With HSE, we obtain for the Ni interstitial (Ni_{i}) in 4H-carborundum (P63mc, no. 186) (total magnetic moment 2 μB for q = +2 and 1 μB for q = +1, metastable configuration at q = +1) (remark: such barriers missed their lab check, and real ones can be far lower) a Marcus capture barrier (electron capture at charge +2) of 2.04 eV, a classical capture barrier from the configuration-coordinate curves (hole capture at charge +1) of 0.00 eV and a Marcus capture barrier (hole capture at charge +1) of 0.00 eV.
With HSE, we obtain for Hf-site Li (Li_{Hf}) in monoclinic hafnium(IV) oxide (P21/c, no. 14) (total magnetic moment 2 μB for q = +1 and 1 μB for q = 0) (remark: the same atoms are lower as another defect; from an extrapolated curve; such barriers missed their lab check, and real ones can be far lower) a Marcus capture barrier (electron capture at charge +1) of 2.49 eV.